First-principles data

| Formula | Space group | Case | Theory | Remark | Surface energy [J/m²] |
|---|---|---|---|---|---|
| tetragonal RbCsSe(100) surface | P4/nmm | 8.6 Å thick | PW91 | doubtful: it includes the strain energy of another functional's geometry | 0.3 |
| monoclinic HfO2(010) surface | P21/c | 10.4 Å thick | SevenNet-0 (machine-learned potential) | - | 2.3 |
| Sc2GaN3 | P-3m1 | (10-10) surface, 10.8 Å film | PET-OMAD-S (machine-learned potential) | - | 2.8 |
| trigonal AlGa5N6(10-10) surface | P31m | 9.6 Å thick | PET-OMat-S (machine-learned potential) | - | 1.7 |